Calculated properties

When HfTa₂W₄ (space group R3̄m) (non-spin-polarized) is calculated with r²SCAN, the crystallographic density Dx is 17.73 g cm⁻³, the atomization energy per atom is 7.76 eV atom⁻¹ and the DOS at the Fermi level is 0.79 per eV per atom.
We ran r²SCAN on the (121) surface of MgVSiO4 (space group Imma) (remark: may be polar) and found that its surface energy σ is 1.79 J/m2.
We ran r²SCAN+rVV10 on Au₂Sc₂SnS₄ (space group Pm) and found that its average volume per atom is 21.5 Å³ per atom.
When HfSnWSe6 (space group P3m1) is calculated with r²SCAN+rVV10, the average volume per atom is 23.8 Å³ per atom.
We ran r²SCAN0 on Li₂BeCl₄ (space group Pnma) and found that its heat of formation is -1.94 eV atom⁻¹. Measurements on Li2BeCl4 (phase not stated) find a formation enthalpy of -1320 kJ/mol (298 K).
When NaGaH₄ (space group P2₁/c) is calculated with r²SCAN, the first-step weight loss due to H₂ release is 2.08 %.
When FeNi3As8 (space group P2/m) is calculated with r²SCAN, the heat of formation is -0.24 eV atom⁻¹.
When BaMg2In2N4 (space group P42/n) is calculated with r²SCAN, the calculated minimum vertical gap between the valence and conduction bands is 1.46 eV.